formula; space group; method; result
CaAgO2; C2/m; r2SCAN; "permittivity at 633 nm (ε1) 1.3; permittivity at 633 nm (ε2) 7.2"
La2CoTiO6; P21/c; r²SCAN+U; "electron density of states mass 12 m_e; effective density of conduction states at 300 K 1e+21 per cm³; distance to the next conduction band of its spin 0.00 eV; hole mass 7.6 m_e; hole density of states mass 11 m_e; effective density of valence states at 300 K 9.5e+20 per cm³"
SnGa₃Pd₄Ba₂; P-4m2; r2SCAN; formation energy -0.70 eV per atom
C4H16As2N2O8; P21/c; r²SCAN+rVV10; "quadrupole coupling size (N) 1.58 MHz; highest NQR line (N) 1.53 MHz"